Calculated properties

formula	space group	method	result
monoclinic Pb$_3$In$_2$Br$_8$	C2/m	r2SCAN shifted to the HSE06 gap + spin-orbit coupling	refractive index at 589 nm (along b) 2.36; refractive index at 589 nm (at 33° from a) 2.39; refractive index at 589 nm (at 51° from c) 2.53
monoclinic MgZn$_{11}$Al	C2/m	r2SCAN	elastic constant (C46) -1.3 GPa